DFT results

| formula | system | theory | remark | In 1s binding energy shift in the initial-state approximation, relative to the In mean in the pristine film [eV] | initial-state chemical shift of the In 1s XPS binding energy from the same atom's defect-free value [eV] |
|---|---|---|---|---|---|
| non-crystalline InGaZnO4 | In atom (bonded to 6 O; to 5 O without the defect; 2.73 Å from the defect) at interstitial H (charge -1; as a hydroxyl; nearest metals Zn at 2.6 Å, Zn at 2.7 Å, In at 2.7 Å, Ga at 3.1 Å and Ga at 3.3 Å) | r2SCAN | not checked against measurements; a learned potential made the glass; metals trap two of the electrons, and in HSE06 such forms are almost never as stable as charge +1; includes a lasting rearrangement of the glass; without the cell's charged background, about 0.2 eV higher per unit of positive charge; with the core hole its sign may differ | 0.33 | 0.05 |